Simulation summary

| crystal | space group | case | theory | remark | min. Ge–1NN distance [Å] | longest Ge bond length in the first coordination shell [Å] |
|---|---|---|---|---|---|---|
| monoclinic Pt₈Ge₃Si₅ | Pm | - | PBEsol | - | 2.486 | 2.938 |
| monoclinic Co₄GeSi₃ | P2₁ | - | PBEsol | - | 2.335 | 2.802 |
| monoclinic GeSi₄ | Cm | - | PBE | - | 2.415 | 2.431 |
| monoclinic CoNiGeSi | P2₁ | - | PBEsol | - | 2.363 | 2.837 |
| monoclinic SnGe₃SSe₃ | Pm | - | rev-vdW-DF2 | - | 2.413 | 2.641 |
| monoclinic Sn₃GeSi₂N₈ | Pm | - | r2SCAN | - | 1.828 | 1.882 |
| monoclinic GeSi₂N₄ | Cc | - | PBEsol | - | 1.821 | 1.846 |
| monoclinic Ge₃SiO₈ | C2/m | - | r2SCAN | - | 1.853 | 1.915 |
| orthorhombic GeSi₂O₆ | C222 | at p = 6 GPa | PBE | doubtful | 1.728 | 1.728 |
| monoclinic Ge₃Si₁₃ | Cm | - | PBE | - | 2.413 | 2.479 |
| rhombohedral MgGeN₂ | R3m | at p = 15 GPa | PBEsol | doubtful | 1.749 | 1.749 |
| monoclinic GeSi₃O₈ | C2/m | - | PBE | - | 1.873 | 1.928 |